First-principles data

Task: estimate the PBE result for Sc2Zn2CP2 in P-6m2 (biaxial ε∥ = -1.2%, (0001) plane).
Answer: electronic density of states at the Fermi level N(EF) 0.193 states/eV per atom, strain energy Es 3.652 meV/atom and mean in-plane stress σ∥ (positive = tensile) -2.858 GPa